Compound & Method & Minimum Au-Au distance [angstrom] \\
\hline
Σ29 (423)[11-2] symmetric tilt grain boundary in fcc Au & r²SCAN & 2.72 \\